Calculated properties

1. Co1 Ir1 Pd1 (I4mm): r²SCAN volume 14 Å³ per atom
2. AlB2-type ThNi2: r²SCAN states at Fermi level with spin-orbit coupling 1.10 per eV per atom
3. C40 niobium digermanide: r²SCAN mean Bader charge (Nb) 0.97 e, mean Bader charge (Ge) -0.48 e
4. SrAu2Zn3 (C2/m): r²SCAN interband ε2 (0.5 eV) 106, interband ε2 (0.75 eV) 81, interband ε2 (1 eV) 46, interband ε2 (1.25 eV) 33, interband ε2 (1.5 eV) 25, interband ε2 (2 eV) 14
5. Cr1 Cu1 Mg30 O32 (P4/mmm): r²SCAN+U mean Bader charge (Cu) 0.68 e, mean Bader charge (Mg) 1.74 e, mean Bader charge (Cr) 1.78 e, mean Bader charge (O) -1.71 e
6. Cu1 Fe1 La2 O6 (R-3): r²SCAN Curie temperature 756 K, mean field temperature 974 K, Curie Weiss temperature -439 K, magnon bandwidth 481 meV, spin wave stiffness 1140 meV Å², exchange stiffness 12 pJ/m
7. Cu4 Ni2 Pt3 (C2/m): r²SCAN formation energy -0.1 eV per atom
8. Ag2CuAl (P4mm): r²SCAN shear modulus 37.9 GPa, Young's modulus 103 GPa, Poisson ratio 0.35, density 8.40 g/cm³, hydrostatic bulk modulus 117 GPa, universal anisotropy index 3.4
9. C10H9N3O2S (P-1): r²SCAN+rVV10 theoretical band gap 3.0 eV
10. La2 P1 Ru1 (Amm2): r²SCAN electrons per atom (filled shells, La 5d) 2.1, band centre from the Fermi level (filled shells, La 5d) -2.19 eV, electrons per atom (filled shells, La 4f) 0.2, band centre from the Fermi level (filled shells, La 4f) -1.60 eV, electrons per atom (filled shells, Ru 4d) 7.4, band centre from the Fermi level (filled shells, Ru 4d) -1.85 eV
11. Ca1 Ga1 Ir2 P1 (P4/nmm): r²SCAN absorption of a small sphere in water (400 to 700 nm) 17 μm²/μm³, absorption of a small sphere in water (700 to 1350 nm) 6.2 μm²/μm³
12. ScCoBN (P4/nmm): r²SCAN unscreened plasma energy of free electrons 3.19 eV, least unscreened plasma energy over polarisations 2.95 eV, lowest plasmon 11.34 eV, sunlight absorbed by an opaque piece 52 %, daylight through a 10 nm film 34 %, width of hyperbolic range 0.00 eV